DFT results

[SevenNet-0 (machine-learned potential)] DyInSe2 (dysprosium indium selenide) (space group R-3m): mean atomic volume = 28.9 Å³ per atom
[DFT (r2SCAN)] Cu2CaGeTe4 (space group I-42m): effective mass of electrons = 0.52 mₑ